First-principles data

formula  space group  method  result
Ni2Zn13  P-1  r2SCAN meta-GGA  resistivity × MFP, worst axis 14.4 ×10⁻¹⁶ Ω m²
La2PS  R-3m  r2SCAN+rVV10  resistivity × MFP, worst axis 20.3 ×10⁻¹⁶ Ω m²
SmCo12B6  R-3m  r2SCAN meta-GGA  resistivity × MFP, worst axis 17.6 ×10⁻¹⁶ Ω m²; transport spin polarization Pt 54 %
Ba3Pt2Ga2  Immm  r2SCAN meta-GGA  resistivity × MFP, worst axis 50.9 ×10⁻¹⁶ Ω m²